First-principles data

* NiSi2 (Fm-3m), fluorite-type structure, in shear on (111) along [11-2], other stresses relaxed: DFT-r2SCAN distance between the Si-Si neighbours that the load stretches most (at 17.5% shear strain) 2.860 Å, distance between the Si-Si neighbours that the load stretches most (at 21% shear strain) 2.909 Å, distance between the Si-Si neighbours that the load stretches most (at 23.8% shear strain) 2.993 Å, distance between the Si-Si neighbours that the load stretches most (at 24.5% shear strain) 3.035 Å, distance between the Si-Si neighbours that the load stretches most (at 25.4% shear strain) 3.092 Å, distance between the Si-Si neighbours that the load stretches most (at 26.2% shear strain) 3.149 Å